{"formula": "Ge3C", "sg": "P3m1", "case": "(11-20) surface, 5.4 Å film", "xc": "PBEsol", "⟨d_NN⟩ [Å]": 2.092, "film thickness (nucleus to nucleus) [Å]": 4.739, "shortest interatomic distance [Å]": 1.896}
{"formula": "alpha-quartz GeO2", "xc": "PBE0@PBE", "theoretical bandgap [eV]": 5.8, "measured": "band gap 6.6 eV (hexagonal, quartz type)"}
{"formula": "Hf2ZrS4Se2", "sg": "C2/m, no. 12", "case": "nanosheet, 2-layer stack", "xc": "rev-vdW-DF2", "theoretical E_g (direct) [eV]": 0.893}
{"formula": "ScZnAlO4(11-20) surface", "sg": "R3m, no. 160", "case": "8.0 Å thick layer", "xc": "revPBE", "remark": "doubtful: it includes the strain energy of another functional's geometry", "specific surface energy [J/m²]": 1.1}
{"formula": "AgInGe2O6(11-20) surface", "sg": "R-3, no. 148", "case": "7.8 Å thick layer", "xc": "HSE06@PBE", "theoretical bandgap [eV]": 2.5}
{"formula": "Li2PtF6(001) surface", "sg": "P4_2/mnm, no. 136", "case": "4.6 Å thick layer", "xc": "PBEsol", "electron affinity χ [eV]": 4.4}
{"formula": "HfSnO4(101) surface", "sg": "I4_1/amd, no. 141", "case": "9.7 Å thick layer", "xc": "PBE0@PBE", "electron affinity χ [eV]": 3.7}
{"formula": "FeCoB2", "sg": "Pmc21", "case": "(010) surface, 3.9 Å film", "xc": "PBEsol", "⟨d_NN⟩ [Å]": 1.858, "film thickness (nucleus to nucleus) [Å]": 2.779, "shortest interatomic distance [Å]": 1.690}